First-principles data

formula & case & theory & remark & specific resistance added to the clean boundary's [fΩ m²] & specific resistance [fΩ m²] & mean electron reflection probability [%] & Landauer conductance per area [×10¹⁵ S/m²] \\
\hline
Mo substituting for Ni at the Σ3 (111)[11̄0] symmetric tilt grain boundary in CsCl-type NiAl & 1.76 solute atoms/nm² & LAK + Landauer transport & the same calculation in r2SCAN missed its lab check on pure metals' clean boundaries; may not be converged & 0.32 & 1.04 & 52.8 & 0.5086 \\
Sn at the Σ13 (431)[-111] symmetric tilt grain boundary in bcc Mo & substituting for Mo, 3.95 solute atoms per nm² & LAK + Landauer transport & the same calculation in r2SCAN missed its lab check on pure metals' clean boundaries; may not be converged & 0.251 & 1.11 & 55.9 & 0.5017 \\
C54 TiSi₂ (113) twin boundary with Ni substituting for Ti & 2.79 nm⁻² solute, setting a < b < c & r2SCAN + Landauer transport & this method missed its lab check on pure metals' clean boundaries; the solute changed the boundary's structure; may not be converged & 0.050 & 1.72 & 50.9 & 0.2951 \\
Al segregated to the Σ3 (111)[11̄0] symmetric tilt GB in body-centred cubic W & W-site substitution, solute areal density 5.75 nm⁻² & PBEsol+SOC + Landauer transport & the same calculation in r2SCAN missed its lab check on pure metals' clean boundaries; the solute changed the boundary's structure; may not be converged & 0.81 & 2.25 & 64.1 & 0.2847 \\
Ru substituting for Al at the Σ5 (310)[001] symmetric tilt grain boundary in L12 Al3Sc & 1.89 solute atoms per nm² & LAK + Landauer transport & the same calculation in r2SCAN missed its lab check on pure metals' clean boundaries; may not be converged & -0.12 & 1.69 & 49.4 & 0.2918 \\
W-doped Σ9 (221)[11̄0] symmetric tilt grain boundary in fcc Ir & Ir-site substitution, solute areal density 1.13 nm⁻² & LAK + Landauer transport & the same calculation in r2SCAN missed its lab check on pure metals' clean boundaries; may not be converged & 0.058 & 0.732 & 58.5 & 0.7989 \\
manganese incorporated on the ruthenium sublattice at the Σ5 (210) symmetric tilt grain boundary about [001] in CsCl-type RuAl & 0.84 solute atoms/nm² & PBEsol + Landauer transport & the same calculation in r2SCAN missed its lab check on pure metals' clean boundaries; what a magnetic solute adds depends strongly on the functional; may not be converged & 0.16 & 1.86 & 71.3 & 0.3838 \\
Ta substituting for Al at the Σ5 (310)[001] symmetric tilt grain boundary in θ-CuAl2 & 1.1 solute atoms/nm² & r2SCAN + Landauer transport & this method missed its lab check on pure metals' clean boundaries; may include another fault beside the boundary; may not be converged & 0.194 & 0.696 & 39.2 & 0.5630 \\
hcp Ru (112̄1)[11̄00] symmetrical tilt grain boundary containing Ag & Ru-site substitution, solute areal density 1.19 nm⁻² & LAK + Landauer transport & the same calculation in r2SCAN missed its lab check on pure metals' clean boundaries; may not be converged & 0.084 & 0.482 & 43.0 & 0.8936 \\
W at the Σ19 (331)[11̄0] symmetric-tilt GB of fcc Cu & Cu-site substitution, solute areal density 3.59 nm⁻² & PBEsol + Landauer transport & the same calculation in r2SCAN missed its lab check on pure metals' clean boundaries; may not be converged & 0.465 & 0.717 & 45.4 & 0.6330 \\
substitutional Mo (Ni site) at the (101) twin boundary of NiSi in the MnP structure & 0.99 solute atoms/nm² & PBEsol + Landauer transport & the same calculation in r2SCAN missed its lab check on pure metals' clean boundaries; a lower structure may exist; what a magnetic solute adds depends strongly on the functional; the functionals differ on the solute's moment; may not be converged; its magnetic state is unsure & 0.12 & 1.73 & 52.2 & 0.3020 \\
Mg at the Σ11 (113)[11̄0] symmetric tilt grain boundary in fcc Al & Al-site substitution, solute areal density 7.56 nm⁻² & LAK + Landauer transport & the same calculation in r2SCAN missed its lab check on pure metals' clean boundaries; may not be converged & 0.128 & 0.489 & 40.8 & 0.8339 \\